Relaxed structures from a DFT study of interstitial Be at the perfect basal screw dislocation in GaN (P63mc)

They can include metastable forms and reference structures, such as a clean host or a free molecule. Learned potentials proposed many of the starting structures, and made any amorphous part.

The defect in the dipole's cell (BeGa288N288), relaxed in r2SCAN:
577
Lattice="16.6421 -15.5336 1.5917 16.5744 15.5336 -1.592 0 0 12.7345" pbc="T T T"
N 23.271 7.444 -0.71
Ga 10.381 8.051 -0.601
N 21.415 4.917 -0.457
N 12.22 7.435 -0.46
Ga 21.437 8.095 -0.536
N 21.438 10.05 -0.503
Ga 12.236 10.654 -0.451
Ga 12.224 5.487 -0.415
N 17.741 7.463 -0.42
Ga 15.902 8.091 -0.398
N 15.905 10.041 -0.386
Ga 17.743 10.685 -0.392
N 15.905 4.866 -0.328
Ga 17.741 5.512 -0.35
N 17.741 12.635 -0.311
Ga 15.904 13.268 -0.272
N 12.201 2.261 -0.197
N 17.729 2.282 -0.184
Ga 15.895 2.916 -0.174
N 15.927 -0.315 0.11
Ga 17.756 0.335 0.07
Ga 12.237 0.316 0.166
N 3.861 2.281 0.218
Ga 29.735 2.911 0.213
N 17.769 -2.897 0.306
Ga 15.928 -2.265 0.281
N 12.244 -2.918 0.376
Ga 21.456 -2.224 0.384
N 10.428 -0.323 0.369
N 26.035 2.235 0.397
Ga 10.412 -2.268 0.522
N 10.403 -5.497 0.644
Ga 7.607 2.906 0.569
N 7.61 4.857 0.626
Ga 26.044 5.478 0.623
Ga 23.324 -4.806 0.739
N 23.348 -2.764 0.809
Ga 6.702 -4.845 0.927
N 24.222 4.83 0.943
Ga 24.204 8.085 0.86
N 27.043 -5.541 0.988
N 6.69 -2.889 0.959
Be 23.946 -0.919 1.029
Ga 24.214 2.839 0.973
Ga 9.443 5.482 0.979
N 9.435 7.437 0.981
N 20.502 7.47 1.072
Ga 13.143 8.074 1.142
N 13.151 10.021 1.147
Ga 20.508 10.683 1.107
Ga 4.856 -2.267 1.176
Ga 27.062 -2.298 1.156
N 9.389 2.248 1.238
N 13.149 4.852 1.198
N 18.668 4.876 1.244
Ga 20.504 5.522 1.152
N 14.982 7.449 1.194
Ga 18.664 8.099 1.165
N 18.667 10.049 1.189
Ga 14.987 10.671 1.212
N 28.891 -2.936 1.254
Ga 6.643 0.354 1.321
N 20.497 2.293 1.295
Ga 14.984 5.499 1.253
N 14.994 12.619 1.308
Ga 18.663 13.271 1.289
N 27.137 -0.362 1.398
N 4.838 -0.315 1.399
N 14.968 2.269 1.431
Ga 13.135 2.906 1.384
Ga 18.663 2.924 1.381
N 32.542 -0.315 1.486
Ga 1.153 0.332 1.498
Ga 28.914 0.314 1.499
Ga 20.591 0.358 1.609
N 14.999 -13.26 1.741
N 18.735 -0.301 1.665
Ga 14.998 0.321 1.682
Ga 18.679 -12.608 1.765
N 13.174 -0.324 1.77
N 28.833 2.261 1.81
N 18.698 -10.657 1.921
Ga 15.009 -10.031 1.927
N 15.006 -2.91 1.887
Ga 13.169 -2.273 1.939
Ga 18.704 -2.25 1.882
Ga 4.793 2.93 1.851
N 13.173 -10.675 1.99
Ga 20.533 -10.016 2.007
N 15.007 -8.081 1.992
Ga 18.694 -7.434 2.011
N 18.704 -5.483 1.992
Ga 15.007 -4.859 1.983
N 20.545 -2.887 1.99
Ga 9.441 0.317 1.95
N 6.589 2.247 2.034
Ga 26.995 2.892 1.978
N 20.535 -8.066 2.1
Ga 13.165 -7.451 2.057
N 13.171 -5.501 2.065
Ga 20.539 -4.842 2.077
N 9.466 -8.096 2.225
Ga 9.471 -4.856 2.247
N 9.461 -2.905 2.155
N 26.996 4.841 2.178
Ga 6.662 5.489 2.21
Ga 24.241 -7.453 2.333
N 24.259 -5.482 2.336
N 7.635 -5.491 2.495
Ga 7.64 -2.254 2.54
N 24.481 -0.57 2.453
Ga 23.283 5.486 2.532
N 23.272 7.444 2.472
Ga 26.141 -4.945 2.587
Ga 24.388 -2.482 2.606
N 10.387 4.846 2.607
Ga 10.379 8.049 2.599
Ga 21.437 8.096 2.646
N 26.2 -3.018 2.73
N 23.232 2.181 2.68
N 21.441 4.868 2.733
N 12.219 7.433 2.727
N 21.439 10.049 2.681
Ga 12.232 10.648 2.741
N 3.924 -2.897 2.768
N 7.686 -0.31 2.757
Ga 10.374 2.901 2.829
Ga 12.223 5.486 2.769
Ga 17.741 5.509 2.83
N 17.74 7.459 2.762
Ga 15.902 8.089 2.786
N 15.907 10.039 2.801
Ga 17.745 10.682 2.792
Ga 29.802 -2.281 2.878
Ga 21.434 2.911 2.859
N 15.905 4.863 2.855
N 17.743 12.632 2.875
Ga 15.907 13.266 2.917
Ga 3.903 0.344 3.041
Ga 26.147 0.26 2.999
N 12.2 2.259 2.983
N 17.727 2.275 2.988
Ga 15.894 2.913 3.004
N 2.08 -0.312 3.065
N 29.825 -0.334 3.072
Ga 31.636 0.323 3.11
Ga 17.773 0.329 3.227
N 17.759 -13.256 3.334
Ga 15.925 -12.617 3.347
N 15.938 -0.317 3.281
N 21.475 -0.334 3.309
Ga 12.233 0.314 3.343
N 3.861 2.28 3.403
Ga 29.755 2.913 3.406
N 15.936 -10.667 3.505
Ga 17.771 -10.024 3.517
N 17.771 -2.9 3.477
Ga 15.931 -2.267 3.458
N 10.425 -0.324 3.548
Ga 23.271 0.332 3.529
N 21.461 -10.651 3.603
Ga 12.25 -10.039 3.607
N 17.772 -8.074 3.595
Ga 15.93 -7.443 3.583
N 15.935 -5.493 3.576
Ga 17.772 -4.851 3.572
N 12.242 -2.92 3.556
Ga 21.468 -2.279 3.6
N 26.032 2.214 3.568
N 12.239 -8.087 3.657
Ga 21.456 -7.454 3.715
N 21.457 -5.505 3.69
Ga 12.242 -4.867 3.661
Ga 10.411 -2.268 3.704
Ga 10.398 -7.452 3.801
N 10.403 -5.5 3.825
Ga 7.607 2.902 3.754
N 7.61 4.853 3.812
Ga 26.055 5.489 3.801
N 23.302 -8.087 3.901
Ga 23.295 -4.924 3.937
N 23.261 -2.988 4.01
Ga 24.205 8.092 4.04
Ga 6.703 -4.844 4.109
N 6.691 -2.889 4.142
Ga 24.232 2.895 4.143
N 24.223 4.845 4.116
N 27.039 -5.542 4.202
Ga 9.445 5.474 4.166
N 9.437 7.422 4.171
N 20.502 7.462 4.248
Ga 20.502 5.512 4.322
Ga 13.141 8.077 4.328
Ga 18.664 8.097 4.346
N 13.149 10.024 4.337
Ga 20.508 10.685 4.289
Ga 4.856 -2.267 4.359
Ga 27.078 -2.299 4.369
N 9.391 2.247 4.423
N 13.144 4.854 4.383
N 18.663 4.874 4.425
Ga 14.979 5.5 4.434
N 14.979 7.449 4.377
N 18.669 10.047 4.373
Ga 14.985 10.673 4.397
N 28.897 -2.941 4.451
Ga 6.643 0.353 4.505
N 20.467 2.272 4.481
N 14.99 12.622 4.495
Ga 18.665 13.272 4.474
N 27.096 -0.36 4.561
N 4.838 -0.315 4.583
N 14.961 2.268 4.606
Ga 13.13 2.907 4.565
Ga 18.643 2.923 4.558
N 32.552 -0.319 4.684
Ga 1.159 0.332 4.689
Ga 28.887 0.314 4.677
Ga 14.987 0.32 4.848
Ga 20.499 0.337 4.832
N 15.015 -13.262 4.931
Ga 18.679 -12.61 4.949
N 13.165 -0.326 4.945
N 18.677 -0.316 4.853
N 28.828 2.262 4.99
Ga 4.794 2.928 5.036
N 18.694 -10.66 5.105
Ga 15.016 -10.03 5.112
N 15.004 -2.913 5.063
Ga 13.167 -2.274 5.119
Ga 18.682 -2.266 5.067
Ga 9.442 0.317 5.133
N 13.182 -10.674 5.177
Ga 20.531 -10.024 5.196
N 15.009 -8.081 5.175
Ga 13.167 -7.449 5.24
Ga 18.691 -7.441 5.196
N 13.17 -5.5 5.248
N 18.692 -5.492 5.177
Ga 15.006 -4.861 5.164
N 20.516 -2.905 5.183
N 6.589 2.245 5.22
Ga 26.994 2.899 5.151
N 20.53 -8.078 5.294
Ga 20.528 -4.856 5.263
N 9.462 -2.903 5.337
N 24.32 -0.332 5.302
N 9.466 -8.09 5.408
Ga 9.473 -4.853 5.428
N 26.997 4.849 5.355
Ga 6.661 5.485 5.398
Ga 24.244 -7.473 5.528
N 24.256 -5.525 5.528
Ga 24.257 -2.258 5.559
N 23.268 7.459 5.648
N 7.636 -5.487 5.677
Ga 7.641 -2.254 5.723
Ga 23.268 5.507 5.707
Ga 26.09 -4.88 5.764
N 23.189 2.249 5.827
N 10.387 4.843 5.794
Ga 10.37 8.074 5.774
Ga 21.431 8.101 5.824
N 26.079 -2.931 5.886
N 7.688 -0.31 5.941
N 21.424 4.886 5.914
N 12.21 7.443 5.91
N 17.737 7.462 5.944
N 21.438 10.053 5.863
Ga 12.215 10.664 5.918
N 3.926 -2.896 5.951
Ga 10.375 2.9 6.015
Ga 21.39 2.936 6.036
N 15.896 4.867 6.037
Ga 12.219 5.493 5.953
Ga 17.732 5.513 6.009
Ga 15.899 8.092 5.969
N 15.906 10.041 5.984
Ga 17.743 10.684 5.974
Ga 29.799 -2.275 6.067
Ga 26.049 0.311 6.116
N 17.742 12.634 6.058
Ga 15.906 13.269 6.099
Ga 3.905 0.344 6.227
N 12.202 2.259 6.168
N 17.701 2.278 6.164
Ga 15.875 2.918 6.184
N 2.084 -0.312 6.254
N 29.803 -0.328 6.253
Ga 31.622 0.325 6.294
Ga 17.705 0.331 6.397
N 17.763 -13.255 6.523
Ga 15.931 -12.616 6.537
N 15.889 -0.323 6.456
N 21.42 -0.318 6.478
Ga 12.236 0.314 6.527
Ga 15.917 -2.27 6.64
Ga 23.214 0.385 6.623
N 3.863 2.28 6.59
Ga 29.747 2.913 6.591
N 15.938 -10.667 6.693
Ga 17.772 -10.025 6.703
N 12.244 -2.918 6.74
N 17.752 -2.912 6.659
N 10.426 -0.323 6.732
N 25.996 2.255 6.728
N 21.461 -10.655 6.79
Ga 12.253 -10.035 6.79
N 12.241 -8.084 6.84
N 17.769 -8.076 6.781
Ga 15.928 -7.444 6.768
N 15.927 -5.496 6.761
Ga 12.244 -4.865 6.845
Ga 17.763 -4.858 6.756
Ga 21.447 -2.268 6.779
Ga 21.465 -7.447 6.898
N 21.47 -5.497 6.868
Ga 10.412 -2.268 6.887
Ga 7.609 2.904 6.94
Ga 10.401 -7.444 6.983
N 10.405 -5.493 7.008
N 7.611 4.854 6.998
Ga 26.055 5.507 6.977
N 23.3 -8.097 7.093
Ga 23.304 -4.852 7.079
N 23.276 -2.9 7.097
Ga 24.203 8.097 7.223
Ga 6.703 -4.842 7.292
N 6.692 -2.887 7.326
Ga 24.197 2.958 7.283
N 24.22 4.897 7.28
Ga 9.442 5.485 7.345
N 9.429 7.437 7.345
N 27.018 -5.508 7.366
N 20.496 7.479 7.428
Ga 4.858 -2.266 7.543
Ga 27.024 -2.264 7.516
Ga 20.484 5.534 7.499
Ga 13.138 8.084 7.508
Ga 18.658 8.104 7.529
N 13.144 10.033 7.51
Ga 20.506 10.687 7.473
N 28.856 -2.921 7.623
N 9.392 2.247 7.61
N 20.421 2.287 7.649
N 13.143 4.856 7.565
N 18.647 4.884 7.605
Ga 14.978 5.503 7.619
N 14.977 7.453 7.56
N 18.666 10.053 7.556
Ga 14.981 10.677 7.577
N 27.028 -0.322 7.698
Ga 6.646 0.354 7.69
Ga 18.609 2.936 7.735
N 14.98 12.627 7.672
Ga 18.664 13.274 7.656
N 4.841 -0.314 7.768
Ga 28.841 0.32 7.844
N 14.96 2.27 7.797
Ga 13.129 2.909 7.751
N 32.545 -0.316 7.865
Ga 1.154 0.334 7.871
N 18.582 -0.325 8.005
Ga 14.981 0.321 8.041
Ga 20.38 0.344 7.953
N 15.008 -13.26 8.116
Ga 18.682 -12.607 8.136
N 13.162 -0.325 8.134
Ga 18.669 -2.268 8.242
N 28.803 2.268 8.169
Ga 4.796 2.934 8.221
N 18.698 -10.657 8.291
Ga 15.014 -10.03 8.297
N 15.001 -2.912 8.252
Ga 13.165 -2.273 8.306
Ga 9.445 0.317 8.319
Ga 26.967 2.909 8.32
N 13.18 -10.672 8.361
Ga 20.534 -10.016 8.381
N 15.008 -8.08 8.362
Ga 13.166 -7.448 8.425
Ga 18.69 -7.441 8.381
N 13.169 -5.499 8.433
N 18.689 -5.495 8.361
Ga 15.005 -4.86 8.351
Ga 20.527 -4.863 8.436
N 20.503 -2.926 8.351
N 24.273 -0.293 8.385
N 6.59 2.247 8.405
N 20.534 -8.067 8.479
N 9.464 -2.901 8.522
N 26.987 4.856 8.535
N 9.468 -8.076 8.588
Ga 9.474 -4.851 8.613
Ga 6.664 5.499 8.58
Ga 24.238 -7.444 8.703
N 24.243 -5.484 8.695
Ga 24.236 -2.217 8.675
N 23.264 7.47 8.831
N 7.636 -5.483 8.86
Ga 26.082 -4.851 8.939
Ga 7.642 -2.253 8.908
N 23.156 2.38 8.894
Ga 23.258 5.519 8.886
Ga 10.372 8.072 8.945
N 10.386 4.85 8.976
Ga 21.428 8.107 9.008
N 21.436 10.058 9.046
N 3.925 -2.894 9.134
N 26.06 -2.898 9.061
N 7.69 -0.309 9.125
N 21.403 4.923 9.091
Ga 12.22 5.493 9.137
N 12.211 7.443 9.091
N 17.738 7.466 9.129
Ga 12.219 10.668 9.096
Ga 29.786 -2.269 9.235
Ga 10.376 2.905 9.2
Ga 21.353 2.983 9.183
N 15.898 4.867 9.221
Ga 17.732 5.518 9.197
Ga 15.899 8.094 9.152
N 15.905 10.044 9.164
Ga 17.742 10.687 9.157
N 17.739 12.637 9.239
Ga 25.994 0.339 9.274
Ga 15.902 13.27 9.277
N 2.083 -0.31 9.434
N 29.78 -0.321 9.416
Ga 3.905 0.346 9.409
N 12.202 2.261 9.355
N 17.709 2.28 9.361
Ga 15.879 2.918 9.375
N 21.226 -0.35 9.523
Ga 31.606 0.326 9.469
Ga 17.711 0.33 9.596
Ga 23.003 0.489 9.561
N 17.76 -13.253 9.707
Ga 15.926 -12.615 9.721
N 15.894 -0.32 9.652
Ga 12.237 0.315 9.716
Ga 15.918 -2.268 9.828
N 3.863 2.282 9.771
Ga 29.732 2.913 9.769
N 15.937 -10.666 9.878
Ga 17.772 -10.022 9.889
N 15.931 -5.493 9.947
Ga 17.768 -4.854 9.942
N 12.245 -2.917 9.927
N 17.757 -2.906 9.851
Ga 21.424 -2.243 9.93
N 10.428 -0.323 9.92
N 25.969 2.261 9.906
N 21.465 -10.647 9.975
Ga 12.247 -10.034 9.973
N 12.238 -8.083 10.024
N 17.77 -8.073 9.969
Ga 15.928 -7.442 9.953
Ga 12.244 -4.863 10.031
Ga 21.468 -7.429 10.083
N 21.475 -5.474 10.055
Ga 10.412 -2.268 10.074
Ga 7.608 2.907 10.122
Ga 10.399 -7.441 10.169
N 10.404 -5.491 10.193
N 7.611 4.858 10.179
Ga 26.046 5.506 10.161
N 23.305 -8.076 10.274
Ga 23.306 -4.821 10.253
N 23.294 -2.838 10.275
Ga 24.17 2.957 10.425
Ga 24.199 8.088 10.412
N 27.024 -5.514 10.527
Ga 6.702 -4.843 10.477
N 6.692 -2.887 10.51
N 24.211 4.901 10.454
Ga 9.44 5.49 10.526
N 9.428 7.447 10.524
N 20.497 7.486 10.617
Ga 4.857 -2.266 10.727
Ga 27.036 -2.259 10.686
N 13.147 4.855 10.748
Ga 20.488 5.543 10.693
N 14.98 7.452 10.744
Ga 13.141 8.08 10.689
Ga 18.659 8.107 10.716
N 13.148 10.029 10.688
N 18.664 10.055 10.739
Ga 20.507 10.685 10.659
N 28.865 -2.916 10.799
N 9.391 2.249 10.792
N 20.463 2.295 10.84
N 18.655 4.884 10.791
Ga 14.982 5.502 10.805
Ga 14.984 10.676 10.759
Ga 18.662 13.272 10.839
N 26.998 -0.312 10.87
Ga 6.645 0.354 10.872
Ga 13.134 2.908 10.937
Ga 18.635 2.933 10.926
N 14.985 12.626 10.854
N 4.84 -0.314 10.95
N 32.541 -0.314 11.037
Ga 1.152 0.334 11.05
Ga 28.833 0.321 11.014
N 14.967 2.271 10.987
Ga 20.427 0.341 11.133
N 18.623 -0.316 11.214
Ga 14.993 0.322 11.237
N 14.996 -13.259 11.296
Ga 18.682 -12.605 11.318
N 13.17 -0.323 11.324
N 28.792 2.266 11.349
N 15.006 -2.909 11.441
Ga 18.676 -2.261 11.431
Ga 4.796 2.933 11.402
N 13.173 -10.673 11.544
N 18.7 -10.654 11.475
Ga 15.009 -10.03 11.481
N 15.006 -8.08 11.545
N 18.701 -5.482 11.547
Ga 15.007 -4.858 11.536
N 20.525 -2.891 11.544
Ga 13.168 -2.272 11.492
Ga 9.444 0.318 11.503
Ga 26.949 2.901 11.506
Ga 20.535 -10.009 11.564
Ga 13.164 -7.449 11.61
Ga 18.694 -7.432 11.565
N 13.17 -5.499 11.618
Ga 20.538 -4.839 11.625
N 6.59 2.247 11.586
N 20.538 -8.056 11.663
N 9.463 -2.903 11.707
N 26.977 4.848 11.719
N 9.467 -8.077 11.772
Ga 9.471 -4.854 11.799
Ga 6.663 5.498 11.76
Ga 24.236 -7.425 11.887
N 24.245 -5.448 11.886
Ga 24.342 -2.351 11.861
Ga 23.097 0.548 11.861
N 7.634 -5.488 12.046
Ga 26.121 -4.898 12.124
Ga 7.641 -2.253 12.092
N 23.23 2.446 12.149
Ga 23.28 5.478 12.092
N 26.143 -2.972 12.243
N 10.386 4.852 12.157
N 3.924 -2.896 12.318
N 7.689 -0.309 12.309
Ga 29.792 -2.271 12.417
N 24.531 -0.524 12.397
Ga 10.375 2.906 12.381
Ga 21.393 2.978 12.39
N 2.081 -0.311 12.614
N 29.788 -0.321 12.587
Ga 3.903 0.345 12.591
Ga 26.189 0.319 12.596
Ga 31.614 0.325 12.645
N 21.472 -0.287 12.75
N 17.757 -13.253 12.886
Ga 15.923 -12.615 12.899
N 15.936 -10.666 13.058
Ga 17.771 -10.021 13.07
N 17.771 -8.071 13.148
Ga 15.929 -7.441 13.135
N 15.935 -5.491 13.13
Ga 17.772 -4.847 13.127
N 21.465 -10.648 13.154
Ga 12.238 -10.039 13.157
N 12.236 -8.087 13.208
N 21.494 -5.454 13.243
Ga 12.242 -4.866 13.214
Ga 21.473 -7.421 13.267
Ga 10.396 -7.45 13.355
N 23.306 -8.077 13.451
